Crystal; Space group; Theory; Result
Sb₂S₅; Fdd2; DFT-PBEsol; "directionally averaged hole effective mass (harmonic mean) 1.417 m_e; shear modulus (VRH average) 2.77 GPa; Young's modulus (Voigt–Reuss–Hill average) 7.27 GPa; ν (Hill average) 0.309; longitudinal sound speed in the polycrystalline material 1.946 km/s"
strontium calcium zinc telluride SrCaZnTe₃; Cmcm; DFT-PBEsol; "directionally averaged hole effective mass (harmonic mean) 0.340 m_e; highest phonon frequency at q = 0 for the cell used in the calculation 202.3 cm^-1"